Computed values

WC gives SrCaFeNbO6 (F-43m) a magnetic moment per atom of 0.10 μB per atom.